beta-SnSe (space group Cmcm, No. 63), hole self-trapping by r²SCAN+rVV10 (remark: By its imaginary polar vibration the perfect crystal would distort at 0 K, and these numbers are for the undistorted form; no self-trapped carrier was found) => polaron stabilization energy 0.00 eV
BaZrGeO5 (space group C2/c), (100) surface, ending in O over O and BaZrGeO, from the bulk band edges by HSE06 => E_vac − E_VBM 7.23 eV
CaAl2C2 (space group P-3m1), Al and Ca on each other's sites, charge: 0 by r2SCAN => swap energy ΔE_swap for two nearby atoms 5.55 eV
quadruple perovskite CaCu3Mn4O12 (space group Im-3), (310) surface, ending in O over CuMn2 (out of Cu2Mn2) and O, from the bulk band edges by r2SCAN => E_vac − E_VBM 5.19 eV
cubic AgSbF6 (space group Ia-3, No. 206), F-site vacancy by DD-RSH-CAM => (+1/0) defect level above the top of the valence band 4.44 eV, (+1/0) defect level below the bottom of the conduction band 2.90 eV, (0/-1) defect level above the top of the valence band 4.77 eV, (0/-1) defect level below the bottom of the conduction band 2.57 eV
bixbyite In2O3 (space group Ia-3, No. 206), Si dopant on an In site paired with an In-site vacancy by HSE06 (remark: the host may rearrange around Si_In–v_In(+2); the host may rearrange around Si_In–v_In(+1)) => (+2/+1) defect level above the top of the valence band 0.65 eV, (+2/+1) defect level below the bottom of the conduction band 1.95 eV
trigonal ordered ZnTe0.5Se0.5 (space group P3m1, No. 156), Se-on-Zn antisite defect, site 1b at 1/3 2/3 0.47, in the growth that favours it most by r²SCAN+rVV10 with HSE06 band edges (remark: further charges may be stable) => defect formation energy at the valence band maximum (q = +2) 2.12 eV, defect formation energy at the valence band maximum (q = +1) 2.17 eV, defect formation energy at the valence band maximum (q = 0) 2.46 eV, defect formation energy at the valence band maximum (q = -1) 3.55 eV, defect formation energy at the valence band maximum (q = -2) 4.45 eV
C14 MgIr2, (10-10) facet, outermost layer Mg2Ir, subsurface 2 Ir by r2SCAN => outward displacement of the outermost Mg atoms relative to the slab centre -0.26 angstrom, outward displacement of the outermost Ir atoms relative to the slab centre 0.00 angstrom